First-principles data

r²SCAN run on 4H-SiC [No. 186], Be_Si-O_i associate (remark: Be_Si–O_i can rearrange into a lower defect) finished: E_bind ((Be_Si–O_i)⁰ formed from Be_Si⁻ + O_i⁺, positive = bound) = 2.34 eV, E_bind ((Be_Si–O_i)⁻ formed from Be_Si⁻ + O_i⁰, positive = bound) = 1.55 eV, E_bind ((Be_Si–O_i)²⁻ formed from Be_Si²⁻ + O_i⁰, positive = bound) = 0.89 eV
PBE0 run on monoclinic ZrO2 [No. 14], N_O-H_i associate (remark: N_O–H_i(+5) may not be converged) finished: E_bind ((N_O–H_i)⁵⁺ formed from N_O⁴⁺ + H_i⁺, positive = bound) = -0.50 eV